Calculated properties

According to r2SCAN on r2SCAN+rVV10 geometries, an unsupported (011) nanosheet comprising 5 cationic layers of orthorhombic Pca21-HfO$_{2}$ (polar axis c, bare) (remark: not checked against measurements; includes the effect of the field from its faces' net charge) has a slab energy in excess of the bulk crystal divided by the total area of both surfaces of 1.891 J/m² and an excess energy over the monoclinic bulk crystal (space group P21/c) of 938.2 meV per cation.
At the scalar-relativistic ωB97M-V level, the isolated neutral B–Ta diatomic system (lowest electronic state found, head-on collision, by centre-of-mass energy) (remark: not checked against measurements; lacks spin-orbit coupling, which matters here) shows a r$_{min}$ at 1 eV of 1.497 Å, a r$_{min}$ at 3 eV of 1.401 Å, a r$_{min}$ at 10 eV of 1.250 Å, a r$_{min}$ at 30 eV of 1.051 Å, a r$_{min}$ at 100 eV of 0.818 Å and a r$_{min}$ at 300 eV of 0.611 Å.
According to r2SCAN+rVV10, the reaction C6H6N* + H2 → aniline + H* at a full inhibitor layer of aniline (bound by aniline → C6H6N* + ½ H2; 2.0 per nm²) on clean W(110) surface (1.48 nm² cell) (remark: the saddle covers only part of the step) has a H–N separation at the saddle point for the bond that forms of 1.38 Å, a H-H distance at the transition state, for a bond that the reaction breaks of 2.52 Å, a shorter of the two scissile nitrogen–tungsten bond distances at the transition state of 2.30 Å, a nitrogen–tungsten distance in the transition state for the longer of the two such bonds broken in the reaction of 3.22 Å, a C-W interatomic distance at the TS geometry (min. of 10 bonds broken in the reaction) of 2.18 Å and a longest of the 10 scissile C–W bond lengths in the TS geometry of 3.34 Å.
At the ωB97X-D3(BJ) level, the gas-phase reaction Al(CH3CH(CH3)O)(CH3)2 + Si(OH)(CH3)(OSiH3)2 → Al(OSi(CH3)(OSiH3)2)(CH3CH(CH3)O)(CH3) + CH4 (second reactant: a molecular model of a silanol beside a methyl; surface modeled: a low-k organosilicate) shows a d(Al-C) for the reacting bond of reactant 1 of 1.95 Å, a MBO(Al–C) for the reacting bond in the first reactant of 1.08, an Al Hirshfeld charge (first reactant) of 0.61 e, a H–O interatomic distance for the bond undergoing reaction in the second reactant of 0.96 Å and a second-reactant Mayer bond order for the H–O bond that undergoes reaction of 0.93.
According to DFT (LDA), a 4-layer stack of H-MoTe2 in AbA BcB AbA BaB stacking (sites lettered from the bottom, anions in capitals) (remark: not checked against measurements) has a mean on-site electrostatic potential of layer 2 with respect to that of layer 1 (layers labeled from the bottom) of -48.8 mV, a mean on-site electrostatic potential of layer 3 with respect to that of layer 2 (layers labeled from the bottom) of 60.9 mV and a mean on-site electrostatic potential of layer 4 with respect to that of layer 3 (layers labeled from the bottom) of -10.5 mV.
According to r2SCAN + Boltzmann transport with a constant mean free path, distrontium nitride (Sr$_{2}$N) (space group R$\bar{3}$m, no. 166) (r2SCAN structure) (remark: this method missed its lab check; without dispersion, so weakly bound layers or chains may lie too far apart; so anisotropic that a polycrystal's value can lie far from the mean) has a 295 K Hall concentration (unsigned, from the mean Hall coefficient) of 1.58 ×10²² cm⁻³ and a μ$_{H}$(295 K) per nm of mean free path of 1.06 cm²/Vs.
According to DFT-r2SCAN, Y-substituted polar orthorhombic Hf$_{0.5}$Zr$_{0.5}$O$_{2}$ with Y on 12.5% of cation sites and 3.12% of the O sites vacant to compensate it ((111) film at -2% biaxial strain, one quasi-random Hf14Zr14Y4O62 cell) (remark: not checked against measurements) has a direction-averaged clamped-strain static permittivity of 23.3, a static dielectric constant normal to the film at fixed strain of 24.2, an ε$_{∞}$ (mean) of 4.71, a static dielectric tensor component ε$_{11}$ at fixed strain, with 1 along the long axis a of 20.0, a strain-clamped static dielectric constant ε$_{bb}$ of 23.8 and a static dielectric tensor component ε$_{33}$ at fixed strain, with 3 along the polar axis c of 26.0.
At the RPBE level, the Hf$_{Si}$ defect in nickel monosilicide (NiSi) (space group Pnma, no. 62) (remark: not checked against measurements) shows a ΔE$_{f}$ relative to the most stable Hf site (Ni-rich limit set by E$_{f}$ = 0 for a native defect) of 0.00 eV, a ΔE$_{f}$ relative to the most stable Hf site (Si-rich limit set by E$_{f}$ = 0 for a native defect) of 1.26 eV and an E$_{f}$ − E$_{f}$,min for Hf sites at mid-range chemical potentials of 0.00 eV.
According to RPBE, interstitial Pd in Pd2Si (space group P-62m) (remark: the same calculation in r2SCAN missed its lab check on diffusion in compounds; the crystal distorts easily, so it may depend on the cell) has a migration barrier perpendicular to the c axis of 0.17 eV, a basal-plane diffusion activation energy Q, E$_{f}$ + E$_{m}$, stoichiometric composition at 300 °C of 0.87 eV, an activation energy for migration along [001] of 1.13 eV and an activation energy for diffusion along c (formation + migration), stoichiometric crystal at 300 °C of 1.83 eV.
According to DFT-r2SCAN, an O atom (neighbours Ga at 1.81 Å (which has 3 O), In at 2.05 Å (6 O), In at 2.11 Å (5 O); 2.64 Å from the defect) at an O vacancy (charge +1; the missing O was bonded to 1 In, 1 Ga and 1 Zn; nearest metals Ga at 1.7 Å, Zn at 1.9 Å, In at 2.1 Å, In at 3.2 Å and Ga at 3.3 Å) in amorphous oxide with a metal composition of In:Ga:Zn = 4:2:3 (remark: not checked against measurements; a learned potential made the glass; this form is never the stable one in HSE06) has a ¹⁷O Fermi contact term of -40.8 MHz, a ¹⁷O hyperfine principal value (smallest in magnitude) of -26.2 MHz, an intermediate-magnitude principal value of the ¹⁷O hyperfine tensor of -26.8 MHz and a ¹⁷O hyperfine tensor eigenvalue of greatest magnitude of -69.2 MHz.
At the B2GP-PLYP-D3(BJ)//ωB97X-D3(BJ) level, gaseous SiMe2Cl2 (name: dichlorodimethylsilane) (remark: not checked against measurements) shows an ionisation energy (vertical) of 10.80 eV and an adiabatic ionization energy (AIE) of 10.19 eV.
At the r2SCAN with semicore states level, a Zn atom (bonded to 4 O at 1.95 to 2.10 Å) in amorphous In-Ga-Zn oxide (In:Ga:Zn = 3:1:2) (defect-free, quenched sample 3) (remark: such values missed their lab check; a learned potential made the glass) shows a ⁶⁷Zn C_Q of 29.0 MHz.